Computed values

pristine W(110), one impact of a neutral 25 eV Cl atom, θ = 0° from the surface normal, impact parameter b = 0.87 Å (W, top layer) and 0.84 Å (W, depth 2.1 Å), T_slab = 0 K, depth = 0 at the topmost host atom, negative above by r2SCAN molecular dynamics (remark: one trajectory, not a mean) => slab KE at t = 110.6 fs 3.36 eV, slab KE at t = 278.6 fs 3.85 eV
Cl-terminated Si(100)-(2×1) (one Cl per dimer atom), one impact of a neutral 15 eV Ar atom, incident along the normal, aimed at a point 0.1 Å from the highest Si atom, on a line that passes 0.75 Å from Cl 1.9 Å above the top and 0.10 Å from Si at the top, slab at 0 K, depths below the host's highest atom, negative above it by r2SCAN molecular dynamics (remark: one trajectory, not a mean) => slab KE at t = 1.3 fs 0.00 eV, slab KE at t = 8.9 fs 0.00 eV, slab KE at t = 16.6 fs 0.02 eV, slab KE at t = 25.1 fs 0.87 eV, slab KE at t = 29.3 fs 2.82 eV, slab KE at t = 38.8 fs 8.57 eV